Calculated properties

Within vdW-DF, Ba2CuInO3S (P4/nmm, #129) is found to have an atomic volume of 19.2 Å^3/atom.